At the r2SCAN meta-GGA level, HfTiZr2O8 (P1) (remark: doubtful: it includes the strain energy of another functional's geometry) shows an energy of mixing from HfZrO4 and TiZrO4 in the P21 structure of -3.033 meV/atom.